First-principles data

- orthorhombic PuNi (Cmcm, #63): r²SCAN states at the Fermi level 1.56 per eV per atom